Fe8Co7Ni (P4/mmm, no. 123) was studied in EAM (force field), where its elastic modulus C44 equals 125.7 GPa and its Poisson's ratio ν_H in the Hill approximation equals 0.339. Rb2BrI (P4/mmm, no. 123) (keeping the Cs2BrI lattice) was studied in PET-MAD-S 1.6+D3(BJ) (machine-learned potential), where its elastic modulus C44 equals 1.41 GPa. Zn2SSe (P4/mmm, no. 123) was studied in PET-OMAD-S (machine-learned potential), where its elastic modulus C44 equals 41.42 GPa. CdZn2Te3 (P3m1, no. 156) was studied in PET-OMAD-S (machine-learned potential), where its elastic modulus C44 equals 17.07 GPa, its Poisson's ratio ν_H in the Hill approximation equals 0.311, its longitudinal wave speed c_L in a polycrystal equals 3.500 km s⁻¹, its polycrystalline transverse sound velocity equals 1.833 km s⁻¹ and its Debye temperature from elastic constants equals 196.4 K. blue gold (AuIn2) was studied in PBE, where its elastic modulus C44 equals 20.04 GPa, its Poisson's ratio ν_H in the Hill approximation equals 0.350, its longitudinal wave speed c_L in a polycrystal equals 2.883 km s⁻¹, its polycrystalline transverse sound velocity equals 1.386 km s⁻¹ and its Debye temperature from elastic constants equals 159.2 K. Experiment gives it a Debye temperature of 187 K (CaF2 type, calorimetric, extrapolated to 0 K). Within PET-OMat-S (machine-learned potential), HfZr5N6 (P-6m2, no. 187) is found to have an elastic modulus C44 of 114.7 GPa, a Poisson's ratio ν_H in the Hill approximation of 0.248, a longitudinal wave speed c_L in a polycrystal of 7.152 km s⁻¹, a polycrystalline transverse sound velocity of 4.139 km s⁻¹ and a Debye temperature from elastic constants of 596.0 K. Within PBE+D3(BJ), CdHgTe2 (P-4m2) is found to have an elastic modulus C44 of 17.21 GPa, a Poisson's ratio ν_H in the Hill approximation of 0.364, a longitudinal wave speed c_L in a polycrystal of 2.884 km s⁻¹, a polycrystalline transverse sound velocity of 1.332 km s⁻¹ and a Debye temperature from elastic constants of 136.1 K. Within GFN1-xTB (tight binding), In3Al4P4As3 (R3m) is found to have an elastic modulus C44 of 17.95 GPa, a Poisson's ratio ν_H in the Hill approximation of 0.347, a Vickers hardness (empirical model) of 3.292 GPa, a longitudinal wave speed c_L in a polycrystal of 4.777 km s⁻¹, a polycrystalline transverse sound velocity of 2.313 km s⁻¹ and a Debye temperature from elastic constants of 270.9 K. Within PBE+D3(BJ), In2TeSe (R3m, no. 160) is found to have an elastic modulus C44 of 11.85 GPa. Within PBEsol, In4PAs2Sb (P3m1, no. 156) is found to have an elastic modulus C44 of 20.18 GPa, a Poisson's ratio ν_H in the Hill approximation of 0.306, a Vickers hardness (empirical model) of 3.595 GPa, a longitudinal wave speed c_L in a polycrystal of 3.949 km s⁻¹, a polycrystalline transverse sound velocity of 2.089 km s⁻¹ and a Debye temperature from elastic constants of 226.3 K. Sc2TlBi3 (P-6m2) was studied in PET-OMat-S (machine-learned potential), where its elastic modulus C44 equals 6.86 GPa, its Poisson's ratio ν_H in the Hill approximation equals 0.435, its longitudinal wave speed c_L in a polycrystal equals 2.192 km s⁻¹, its polycrystalline transverse sound velocity equals 0.742 km s⁻¹ and its Debye temperature from elastic constants equals 79.74 K. Within r2SCAN, wurtzite indium(III) arsenide (P63mc, no. 186) is found to have an elastic modulus C44 of 23.20 GPa. Within PBEsol, Pt (Fm-3m) is found to have an elastic modulus C44 of 77.62 GPa, a Poisson's ratio ν_H in the Hill approximation of 0.395, a longitudinal wave speed c_L in a polycrystal of 4.184 km s⁻¹, a polycrystalline transverse sound velocity of 1.743 km s⁻¹ and a Debye temperature from elastic constants of 238.0 K. Experiment gives it a C44 of 76.5 GPa (fcc), a Poisson's ratio of 0.39 (298 K, annealed), a longitudinal speed of sound of 4.075 km/s (298 K), a transverse speed of sound of 1700 m/s, or 1.7 km/s (298 K, approximate typical value) and a Debye temperature of 240 K (fcc). Within PET-OMAD-S (machine-learned potential), NbMoN2 (P-3m1, no. 164) is found to have an elastic modulus C44 of 200.5 GPa, a Poisson's ratio ν_H in the Hill approximation of 0.304, a longitudinal wave speed c_L in a polycrystal of 7.604 km s⁻¹, a polycrystalline transverse sound velocity of 4.035 km s⁻¹ and a Debye temperature from elastic constants of 619.2 K. Cd2InGaO5 (P63/mmc, no. 194) was studied in SevenNet-l3i5 (machine-learned potential), where its elastic modulus C44 equals 22.75 GPa, its Poisson's ratio ν_H in the Hill approximation equals 0.395, its longitudinal wave speed c_L in a polycrystal equals 5.146 km s⁻¹, its polycrystalline transverse sound velocity equals 2.144 km s⁻¹ and its Debye temperature from elastic constants equals 298.7 K. rocksalt vanadium monocarbide (Fm-3m, no. 225) was studied in PBE, where its elastic modulus C44 equals 188.6 GPa, its Poisson's ratio ν_H in the Hill approximation equals 0.219, its longitudinal wave speed c_L in a polycrystal equals 10.05 km s⁻¹, its polycrystalline transverse sound velocity equals 6.030 km s⁻¹ and its Debye temperature from elastic constants equals 956.1 K. Experiment gives VC (Fm-3m) a Poisson's ratio of 0.22 (298 K). NaAgCl2 (P4/mmm) was studied in PET-OMat-S (machine-learned potential), where its elastic modulus C44 equals 10.46 GPa. Within vdW-DF-C09, LiMg2Ga (Fm-3m, no. 225) is found to have an elastic modulus C44 of 40.11 GPa, a Poisson's ratio ν_H in the Hill approximation of 0.255, a longitudinal wave speed c_L in a polycrystal of 5.088 km s⁻¹, a polycrystalline transverse sound velocity of 2.920 km s⁻¹ and a Debye temperature from elastic constants of 365.8 K. Cd3Zn3SSe5 (P3m1, no. 156) was studied in PET-OMAD-S (machine-learned potential), where its elastic modulus C44 equals 16.63 GPa, its Poisson's ratio ν_H in the Hill approximation equals 0.345, its longitudinal wave speed c_L in a polycrystal equals 3.908 km s⁻¹, its polycrystalline transverse sound velocity equals 1.901 km s⁻¹ and its Debye temperature from elastic constants equals 218.5 K. InGaSb2 (P3m1, no. 156) was studied in PET-OMat-S (machine-learned potential), where its elastic modulus C44 equals 17.79 GPa, its Poisson's ratio ν_H in the Hill approximation equals 0.272, its Vickers hardness (empirical model) equals 3.156 GPa, its longitudinal wave speed c_L in a polycrystal equals 3.539 km s⁻¹, its polycrystalline transverse sound velocity equals 1.981 km s⁻¹ and its Debye temperature from elastic constants equals 203.9 K. Within SevenNet-0 (machine-learned potential), BaMnAu2 (P4/mmm, no. 123) is found to have an elastic modulus C44 of 8.42 GPa, a Poisson's ratio ν_H in the Hill approximation of 0.400, a longitudinal wave speed c_L in a polycrystal of 2.557 km s⁻¹, a polycrystalline transverse sound velocity of 1.043 km s⁻¹ and a Debye temperature from elastic constants of 121.0 K. Within PET-OMat-S (machine-learned potential), YbNi2SiGe (I4mm, no. 107) is found to have an elastic modulus C44 of 64.07 GPa. Within PBEsol, Mg3Bi (Pm-3m, no. 221) is found to have an elastic modulus C44 of 20.44 GPa, a Poisson's ratio ν_H in the Hill approximation of 0.345, a longitudinal wave speed c_L in a polycrystal of 3.586 km s⁻¹, a polycrystalline transverse sound velocity of 1.746 km s⁻¹ and a Debye temperature from elastic constants of 203.2 K. Within LDA, PbSiGe2 (P-4m2) is found to have an elastic modulus C44 of 47.10 GPa.